Computed values

## (100) PtAl3 surface (#62), 10.2 Å film
HSE12s results
electronic DOS in a window of about ±0.2 eV centered on the Fermi energy: 0.323 states/eV per atom